DFT results

An I atom (bonded to In; accepting 2 H bonds from O; one of 3 alike) of intact adsorbed InI3 on hydroxylated α-Al2O3(0001), with 15.3 bridging OH per nm² (coverage 0.73 per nm²) was studied in r²SCAN+rVV10, where its bond length I-In equals 2.84 Å, its shortest hydrogen-bond length from H to its acceptor (accepted from O) equals 2.66 Å and its height above the adsorbate-free surface's top heavy atom equals 3.0 Å.